Calculated properties

Formula  Space group  Method  Result
Hg4O2BrF  C2  HSE06 hybrid DFT  calculated smallest direct band-gap energy Eg,dir 2.85 eV
hexagonal PbLuAgF₆  P6̄2c  PBE0  calculated smallest direct band-gap energy Eg,dir 6.33 eV; calculated band gap including spin-orbit coupling 5.83 eV; density 8.25 g/cm^3; formation energy ΔEcp relative to the most competing phases 12 meV/atom